Computed values

Q: What does PBEsol give for a (010)-oriented ordered LiTe0.5S1.5 surface (#14) (17.0 Å thick film)?
A: The electron affinity is 5.49 eV.

Q: What does PBEsol give for Pd3Rh4PtAg4 intermetallic (#8)?
A: The longitudinal speed of sound in a polycrystal is 4.833 km/s, the transverse speed of sound in a polycrystal is 2.409 km/s and the elastic Debye temperature is 327.4 K.

Task: estimate the r2SCAN+rVV10 result for the (100) surface of Ta2NbSi2 (P4/mbm) (13.4 Å film) (remark: doubtful: it includes the strain energy of another functional's geometry).
Answer: surface energy 2.84 J/m2

Q: What does PBEsol give for the (111) face of calcium magnesium oxide Ca6Mg2O (#225) (5.8 Å thick film)?
A: The work function is 3.32 eV.